When RhLaSi<sub>3</sub> in I4mm (r2SCAN structure) is calculated with LAK, the ⟨v<sub>F</sub>⟩ is 6.44 ×10⁵ m/s.
When Pd2Tl in Pnma (r2SCAN structure, axes b < a < c) is calculated with DFT (r2SCAN), the ⟨v<sub>F</sub>⟩ is 6.76 ×10⁵ m/s.
When PdTe2 in P-3m1 (r2SCAN structure) is calculated with hybrid DFT (HSE06) (remark: without dispersion, so weakly bound layers or chains may lie too far apart), the ⟨v<sub>F</sub>⟩ is 9.13 ×10⁵ m/s.
When Al<sub>2</sub>Ga<sub>2</sub>Ca in I4/mmm (r2SCAN structure) is calculated with r2SCAN + SOC, the ⟨v<sub>F</sub>⟩ is 8.07 ×10⁵ m/s.
When Rh<sub>5</sub>Sc<sub>3</sub>B<sub>2</sub> in P4/mbm (r2SCAN structure) is calculated with r2SCAN + SOC, the ⟨v<sub>F</sub>⟩ is 4.73 ×10⁵ m/s.
We ran hybrid DFT (HSE06) on NiTaB<sub>2</sub> in Pnma (r2SCAN structure, axes b < a < c) and found that its ⟨v<sub>F</sub>⟩ is 5.30 ×10⁵ m/s.
When IrV<sub>2</sub>B<sub>2</sub> in Pnnm (r2SCAN structure, axes c < a < b) is calculated with r2SCAN + SOC, the ⟨v<sub>F</sub>⟩ is 2.97 ×10⁵ m/s.
When Zr2Ni2Sn in P4/mbm (r2SCAN structure) is calculated with r2SCAN + SOC, the ⟨v<sub>F</sub>⟩ is 4.58 ×10⁵ m/s.
We ran LAK on Ir<sub>5</sub>TiMg<sub>2</sub>B<sub>2</sub> in P4/mbm (r2SCAN structure) and found that its ⟨v<sub>F</sub>⟩ is 6.32 ×10⁵ m/s.
When MoAs<sub>2</sub> in C2/m (r2SCAN structure, axes b < c < a) is calculated with DFT (PBEsol), the ⟨v<sub>F</sub>⟩ is 4.10 ×10⁵ m/s.
When HgK in P-1 (r2SCAN structure, axes a < b < c) is calculated with DFT (PBEsol), the ⟨v<sub>F</sub>⟩ is 5.36 ×10⁵ m/s.
When NiTe in R-3m (r2SCAN structure) is calculated with LAK (remark: without dispersion, so weakly bound layers or chains may lie too far apart), the ⟨v<sub>F</sub>⟩ is 5.24 ×10⁵ m/s.
We ran DFT (r2SCAN) on Sn<sub>13</sub>Ni<sub>4</sub>Ca<sub>7</sub> in P4/m (r2SCAN structure) and found that its ⟨v<sub>F</sub>⟩ is 4.10 ×10⁵ m/s.
When GaNiY in Pnma (r2SCAN structure, axes b < a < c) is calculated with DFT (r2SCAN), the ⟨v<sub>F</sub>⟩ is 3.96 ×10⁵ m/s.
When ZnHf<sub>5</sub>Sb<sub>3</sub> in P6<sub>3</sub>/mcm (r2SCAN structure) is calculated with r2SCAN + SOC, the ⟨v<sub>F</sub>⟩ is 3.42 ×10⁵ m/s.
We ran DFT (r2SCAN) on CaRu2Ge2 in I4/mmm (r2SCAN structure) and found that its ⟨v<sub>F</sub>⟩ is 4.31 ×10⁵ m/s.